DFT results

At the HSE06 level, a Co interstitial (Co(i)) in monoclinic HfO2 (charge 0, spin 1/2, about C1 symmetry, nucleus: Hf with 7 O at 2.04 to 2.25 Å, 4.88 Å from the atom with the most spin) (remark: hardly checked against measurements for such a metal; the orbital term is left out, and may be large; the isotropic part lacks core polarization) shows an A_iso(¹⁷⁷Hf) of -16.3 MHz and a ¹⁷⁷Hf anisotropic hyperfine parameter b (A∥ = a + 2b) of -0.55 MHz.